Simulation summary

Q: What does GGA-PBEsol give for SrZn4Ge3 (P4/mmm, tetragonal)?
A: The elastic constant C33 is 100.2 GPa, the elastic constant C44 is 28.13 GPa, the Poisson's ratio (Voigt–Reuss–Hill average) is 0.344, the longitudinal sound velocity v_l (polycrystalline) is 3.963 km s⁻¹, the shear sound speed (polycrystalline) is 1.933 km s⁻¹ and the Debye temperature derived from elastic moduli is 242.7 K.

Task: estimate the r²SCAN+D3(BJ) result for beta-ZrNBr.
Answer: elastic constant C33 48.91 GPa, elastic constant C44 9.39 GPa and Poisson's ratio (Voigt–Reuss–Hill average) 0.298

Task: estimate the HSEsol result for Pt4Cd3Al (I4/mmm).
Answer: elastic constant C33 248.8 GPa, elastic constant C44 76.39 GPa, Poisson's ratio (Voigt–Reuss–Hill average) 0.340, longitudinal sound velocity v_l (polycrystalline) 4.235 km s⁻¹, shear sound speed (polycrystalline) 2.084 km s⁻¹ and Debye temperature derived from elastic moduli 277.1 K

Task: estimate the r²SCAN result for Cr4Cd2CAs (P-3m1, trigonal) (remark: not the ground state; doubtful).
Answer: elastic constant C33 284.6 GPa, elastic constant C44 77.09 GPa, Poisson's ratio (Voigt–Reuss–Hill average) 0.268, longitudinal sound velocity v_l (polycrystalline) 5.826 km s⁻¹, shear sound speed (polycrystalline) 3.278 km s⁻¹ and Debye temperature derived from elastic moduli 456.3 K

Task: estimate the SOGGA result for Cd5ZnS2Te4 (P3m1, trigonal).
Answer: elastic constant C33 82.30 GPa, elastic constant C44 12.57 GPa, Poisson's ratio (Voigt–Reuss–Hill average) 0.356, longitudinal sound velocity v_l (polycrystalline) 3.500 km s⁻¹, shear sound speed (polycrystalline) 1.654 km s⁻¹ and Debye temperature derived from elastic moduli 179.4 K

Task: estimate the HSE06 result for Sc6MoO12 (R-3, rhombohedral).
Answer: elastic constant C33 325.4 GPa, elastic constant C44 100.7 GPa, Poisson's ratio (Voigt–Reuss–Hill average) 0.304, longitudinal sound velocity v_l (polycrystalline) 8.157 km s⁻¹, shear sound speed (polycrystalline) 4.331 km s⁻¹ and Debye temperature derived from elastic moduli 643.1 K

Q: What does HSE12s give for Nb3WAl2C2 (P3m1, trigonal)?
A: The elastic constant C33 is 326.5 GPa, the elastic constant C44 is 164.6 GPa, the Poisson's ratio (Voigt–Reuss–Hill average) is 0.233, the longitudinal sound velocity v_l (polycrystalline) is 6.879 km s⁻¹, the shear sound speed (polycrystalline) is 4.061 km s⁻¹ and the Debye temperature derived from elastic moduli is 555.9 K.

Task: estimate the rev-vdW-DF2 result for Sr2TeCl2 (R-3m, rhombohedral) (on the lattice of Sr2TeBr2).
Answer: elastic constant C33 1.60 GPa, elastic constant C44 1.42 GPa and Poisson's ratio (Voigt–Reuss–Hill average) 0.165

Q: What does rVV10 give for AlSe (P63mc, hexagonal)?
A: The elastic constant C33 is 37.88 GPa, the elastic constant C44 is 7.82 GPa and the Poisson's ratio (Voigt–Reuss–Hill average) is 0.268.

Q: What does r²SCAN give for W2Ru (P-3m1, trigonal) (on the lattice of V2Ru)?
A: The elastic constant C33 is 894.6 GPa, the elastic constant C44 is 132.5 GPa, the Poisson's ratio (Voigt–Reuss–Hill average) is 0.390, the longitudinal sound velocity v_l (polycrystalline) is 6.095 km s⁻¹, the shear sound speed (polycrystalline) is 2.591 km s⁻¹ and the Debye temperature derived from elastic moduli is 369.0 K.

Q: What does GGA-PBEsol give for Nb3TiC2Sn2 (P3m1, trigonal)?
A: The elastic constant C33 is 265.4 GPa, the elastic constant C44 is 107.2 GPa, the Poisson's ratio (Voigt–Reuss–Hill average) is 0.282, the longitudinal sound velocity v_l (polycrystalline) is 5.851 km s⁻¹, the shear sound speed (polycrystalline) is 3.222 km s⁻¹ and the Debye temperature derived from elastic moduli is 430.9 K.

Task: estimate the GGA-PBEsol result for ScPt3Ge (P4mm, tetragonal).
Answer: elastic constant C33 237.1 GPa, elastic constant C44 23.99 GPa, Poisson's ratio (Voigt–Reuss–Hill average) 0.350, longitudinal sound velocity v_l (polycrystalline) 3.989 km s⁻¹, shear sound speed (polycrystalline) 1.915 km s⁻¹ and Debye temperature derived from elastic moduli 245.3 K

Q: What does r²SCAN give for InGa2BP4 (R3m)?
A: The elastic constant C33 is 215.1 GPa, the elastic constant C44 is 46.94 GPa, the Poisson's ratio (Voigt–Reuss–Hill average) is 0.258, the empirically predicted hardness H_V is 7.743 GPa, the longitudinal sound velocity v_l (polycrystalline) is 6.146 km s⁻¹ and the shear sound speed (polycrystalline) is 3.510 km s⁻¹.

Q: What does GGA-PBEsol give for Ca5Bi2OSe (P4/mmm, tetragonal)?
A: The elastic constant C33 is 96.49 GPa, the elastic constant C44 is 25.69 GPa, the Poisson's ratio (Voigt–Reuss–Hill average) is 0.232, the longitudinal sound velocity v_l (polycrystalline) is 4.270 km s⁻¹, the shear sound speed (polycrystalline) is 2.521 km s⁻¹ and the Debye temperature derived from elastic moduli is 279.9 K.

Task: estimate the GGA-PBEsol result for MnNi2Al3 (P4/mmm).
Answer: elastic constant C33 191.1 GPa, elastic constant C44 134.4 GPa, highest spin moment of any atom 2.071 μB, Poisson's ratio (Voigt–Reuss–Hill average) 0.276, longitudinal sound velocity v_l (polycrystalline) 6.902 km s⁻¹ and shear sound speed (polycrystalline) 3.840 km s⁻¹

Q: What does r²SCAN+D3(BJ) give for Hf2PtS6 (R-3, rhombohedral) (on the lattice of Hf2PtSe6)?
A: The elastic constant C33 is 4.99 GPa, the elastic constant C44 is 4.24 GPa and the Poisson's ratio (Voigt–Reuss–Hill average) is 0.156.

Q: What does rev-vdW-DF2 give for alpha-HgS?
A: The elastic constant C33 is 49.20 GPa, the elastic constant C44 is 18.51 GPa and the Poisson's ratio (Voigt–Reuss–Hill average) is 0.249.
Experimentally, HgS (P3221) has a C33 of 48.6 GPa (α, 300 K) and a C44 of 21.4 GPa (cinnabar, single crystal).

Task: estimate the r²SCAN result for Sc4SnSiS2 (I-4m2, tetragonal).
Answer: elastic constant C33 193.8 GPa, elastic constant C44 32.78 GPa, Poisson's ratio (Voigt–Reuss–Hill average) 0.251, longitudinal sound velocity v_l (polycrystalline) 6.128 km s⁻¹, shear sound speed (polycrystalline) 3.536 km s⁻¹ and Debye temperature derived from elastic moduli 426.9 K

Task: estimate the BLYP result for CsClF2 (P63/mmc).
Answer: elastic constant C33 20.13 GPa, elastic constant C44 0.33 GPa and Poisson's ratio (Voigt–Reuss–Hill average) 0.445

Task: estimate the HSE06 result for Ru6CoSi7 (P4/mmm, tetragonal).
Answer: elastic constant C33 564.1 GPa, elastic constant C44 49.82 GPa, Poisson's ratio (Voigt–Reuss–Hill average) 0.353, longitudinal sound velocity v_l (polycrystalline) 6.916 km s⁻¹, shear sound speed (polycrystalline) 3.297 km s⁻¹ and Debye temperature derived from elastic moduli 483.0 K

Task: estimate the HSE06 result for D1a WNi4.
Answer: elastic constant C33 346.3 GPa, elastic constant C44 148.3 GPa, Poisson's ratio (Voigt–Reuss–Hill average) 0.324, longitudinal sound velocity v_l (polycrystalline) 5.662 km s⁻¹, shear sound speed (polycrystalline) 2.892 km s⁻¹ and Debye temperature derived from elastic moduli 429.9 K

Q: What does GGA-PBEsol give for Sc3Au4 (I4/mmm)?
A: The elastic constant C33 is 172.3 GPa, the elastic constant C44 is 52.56 GPa, the Poisson's ratio (Voigt–Reuss–Hill average) is 0.321, the longitudinal sound velocity v_l (polycrystalline) is 3.822 km s⁻¹, the shear sound speed (polycrystalline) is 1.963 km s⁻¹ and the Debye temperature derived from elastic moduli is 246.0 K.

Task: estimate the rVV10 result for Sn5SSe9 (P3m1).
Answer: elastic constant C33 32.69 GPa, elastic constant C44 9.09 GPa and Poisson's ratio (Voigt–Reuss–Hill average) 0.290

Task: estimate the r²SCAN result for Mg4RuAg3 (P4/mmm, tetragonal).
Answer: elastic constant C33 105.1 GPa, elastic constant C44 58.38 GPa and Poisson's ratio (Voigt–Reuss–Hill average) 0.304